First-principles data

## trigonal RbCrVCl6 (P312), (11-20) surface, 12.4 Å film
r2SCAN meta-GGA results
⟨d_NN⟩: 2.449 Å
film thickness (nucleus to nucleus): 11.97 Å
separation of the closest pair of atoms: 2.262 Å

## tetragonal PtNi3 (I4/mmm), (100) surface, 3.6 Å film
r2SCAN meta-GGA results
⟨d_NN⟩: 2.429 Å
film thickness (nucleus to nucleus): 2.075 Å
separation of the closest pair of atoms: 2.406 Å

## trigonal HfTaGaC (P-3m1), (11-20) surface, 7.9 Å film
r2SCAN meta-GGA results
⟨d_NN⟩: 2.281 Å
film thickness (nucleus to nucleus): 6.546 Å
separation of the closest pair of atoms: 2.082 Å

## SnAs, (110) film, about 12 Å thick, with Si for the outermost Sn
DFT (PBEsol) results
⟨d_NN⟩: 2.657 Å
separation of the outermost nuclei along the surface normal: 9.988 Å
separation between a replacement atom and the closest atom in the rest of the thin film: 2.505 Å

## GdCu, (110) film, about 12 Å thick, with In for the outermost Cu
DFT (PBEsol) results
⟨d_NN⟩: 2.941 Å
separation of the outermost nuclei along the surface normal: 10.42 Å
separation between a replacement atom and the closest atom in the rest of the thin film: 2.994 Å

## BiInTe3 (P21/m), sheet, 2 layers
HSE06+D3 results
⟨d_NN⟩: 2.790 Å
separation of the outermost nuclei along the surface normal: 12.80 Å
mean interlayer d-spacing: 7.777 Å

## rhombohedral CrTi2ZrN4 (R3m), (11-20) surface, 7.6 Å film
DFT (PBEsol) results
⟨d_NN⟩: 2.012 Å
film thickness (nucleus to nucleus): 6.223 Å
separation of the closest pair of atoms: 1.894 Å

## cubic Cs2RbGaF6 (Fm-3m), (110) surface, 12.9 Å film
HSE06 hybrid DFT results
⟨d_NN⟩: 2.203 Å
film thickness (nucleus to nucleus): 11.93 Å
separation of the closest pair of atoms: 1.860 Å

## tetragonal Mg5IrPd4 (P4/mmm), (101) surface, 9.3 Å film
r2SCAN meta-GGA results
⟨d_NN⟩: 2.649 Å
film thickness (nucleus to nucleus): 8.521 Å
separation of the closest pair of atoms: 2.592 Å

## Ta3Ag2, thin film exposing the (110) face, about 7 Å thick, with Cu for the outermost Ag
DFT (PBEsol) results
⟨d_NN⟩: 2.669 Å
separation of the outermost nuclei along the surface normal: 4.575 Å
separation between a replacement atom and the closest atom in the rest of the thin film: 2.629 Å

## CuTa2O6 (Imm2), (100) surface, 5.7 Å film
HSE06 hybrid DFT results
⟨d_NN⟩: 1.841 Å
film thickness (nucleus to nucleus): 4.870 Å
separation of the closest pair of atoms: 1.806 Å

## tetragonal V3W3N4 (P4mm), (110) surface, 8.2 Å film
r2SCAN meta-GGA results
⟨d_NN⟩: 1.997 Å
film thickness (nucleus to nucleus): 6.801 Å
separation of the closest pair of atoms: 1.883 Å

## Sr4CaTe5 (I4/mmm), (110) surface, 6.6 Å film
HSE06 hybrid DFT results
⟨d_NN⟩: 3.246 Å
film thickness (nucleus to nucleus): 3.532 Å
separation of the closest pair of atoms: 3.112 Å

## tetragonal Ti2Rh (I4/mmm), (110) surface, 8.6 Å film
r2SCAN meta-GGA results
⟨d_NN⟩: 2.579 Å
film thickness (nucleus to nucleus): 6.403 Å
separation of the closest pair of atoms: 2.568 Å

## rhombohedral Mg8ScPt6 (R-3), (10-11) surface, 12.3 Å film
r2SCAN meta-GGA results
⟨d_NN⟩: 2.647 Å
film thickness (nucleus to nucleus): 11.37 Å
separation of the closest pair of atoms: 2.587 Å

## monoclinic HfTeSe4 (C2/m), nanosheet, 1 layer
r2SCAN+D3(BJ) results
⟨d_NN⟩: 2.701 Å
separation of the outermost nuclei along the surface normal: 3.188 Å
lattice parameter a: 3.841 Å
length of lattice vector b: 6.789 Å